α-Al2O3 [R-3c], C on Al's site next to Ga on Al's site, charge +3, spin 1, about C1 symmetry
functional: r2SCAN on HSE06 geometries
N↑ − N↓ summed over all Al atoms: -0.04 electrons
N↑ − N↓ summed over all C atoms: 0.00 electrons
N↑ − N↓ summed over all Ga atoms: 0.00 electrons
N↑ − N↓ summed over all O atoms: 2.04 electrons